Q: What does r2SCAN give for Hf2NbTi2C5 (space group R3m) (+1.5% biaxial strain in the (0001) plane, other dimensions held)?
A: The electronic density of states near the Fermi level (within about 0.2 eV) is 0.218 states/eV per atom, the total energy per atom referenced to zero strain is 10.01 meV atom⁻¹ and the average in-plane stress (tensile positive) is 9.326 GPa.

Task: estimate the PBEsol result for TaSF$_{2}$ (space group P4/mmm) (+1% biaxial strain in the (001) plane).
Answer: electronic density of states near the Fermi level (within about 0.2 eV) 0.464 states/eV per atom, Fermi-surface average of v$_{F}$ 5.026 10⁵ m/s, total energy per atom referenced to zero strain 3.099 meV atom⁻¹ and average in-plane stress (tensile positive) 2.740 GPa

Q: What does PBE give for InSb (space group P4/mmm) (at 1.5 GPa)?
A: The electronic density of states near the Fermi level (within about 0.2 eV) is 0.533 states/eV per atom and the Fermi-surface average of v$_{F}$ is 10.86 10⁵ m/s.

Q: What does RPBE give for Li$_{3}$Cu$_{3}$PAs (space group P3m1) (+2% uniaxial strain along [1-100])?
A: The electronic density of states near the Fermi level (within about 0.2 eV) is 0.056 states/eV per atom.